Cs2Cu3ZrF12 [R-3m]
functional: DFT (r2SCAN)
electron effective mass: 3.70 m_e